Calculated properties

H-containing amorphous SiBCN (8 at.% H, simulated as Si₂₈B₂₄N₅₄C₈H₁₀), reaction Si-C + CH3OH → Si-OCH3 + H-C of one molecule with one Si-C bond, at one 1.81 Å bond picked as typical, with the attacked Si bonded to 2 N and 2 C, and the leaving C to 2 B and 2 Si at angles of 81°, 104° and 132° to the bond, at the transition state / r2SCAN+rVV10 (remark: the glass is a bond-switching model; other bonds change too; the attacked bond doesn't fully break) / d(Si–C) between the attacked and leaving atoms: 1.93 Å / r(Si_attacked–O_molecule): 1.93 Å / internuclear distance r from the transferred H to the O of the attacking molecule: 1.52 Å / leaving C–transferred H separation: 1.13 Å